Compound  Symmetry  Method  Average Bader charge of Sc [e]  Average Bader charge of Zr [e]  Average Bader charge of C [e]  Average Bader charge of S [e]
C2 S2 Sc3 Zr1  P3m1  r²SCAN  1.75  1.93  -2.18  -1.40